Calculated properties

Compound	Space group	System	Method	Remark	Result
Ga3AlN4	Pmn21	(100) surface	r2SCAN meta-GGA	-	E_surf 2.1 J/m²
Nb2Be3Si	Fmmm	interstitial He	r2SCAN meta-GGA	-	single-atom helium binding energy in the host -3.96 eV; ΔV_rel(He_i) 5.8 Å3; net cell magnetic moment change ΔM for one added He atom 0.00 μB
AsInTe	Pnma, orthorhombic	elements: metals	r2SCAN+rVV10	-	ΔE for the lowest-energy site swap of two unlike atoms 0.59 eV
Zr16CrAs15	Im-3m	-	r2SCAN meta-GGA	-	volume per atom 20 A^3/atom
orthorhombic Ba₂In₂O₅ (110) surface	-	-	r2SCAN+rVV10	may be polar	E_surf 1.4 J/m²
CTaV	P2/m, monoclinic	-	r2SCAN meta-GGA	-	volume per atom 12 A^3/atom
Co₁₅Ge₁₆Mg₁₆Pt	I4̄2m, tetragonal	-	r2SCAN meta-GGA	-	volume per atom 15 A^3/atom
MoPbTi₂	P4/mmm, tetragonal	-	r2SCAN+rVV10	-	magnetic moment per atom 0.0 Bohr magnetons per atom
BiCu7O12	Im-3	-	r2SCAN meta-GGA	-	shear modulus μ 94 GPa; Young's modulus E 244 GPa
Sr20Au7InO32	I-42m	-	r2SCANh	-	magnetic moment per atom 0.0 Bohr magnetons per atom
Ba₆S₈Zr	Fm3̄m, cubic	-	r2SCAN+rVV10	-	shear modulus μ 26 GPa; Young's modulus E 65 GPa
BiLi₅	R3̄m, rhombohedral	-	r2SCAN meta-GGA	-	ΔEf -0.4 eV/atom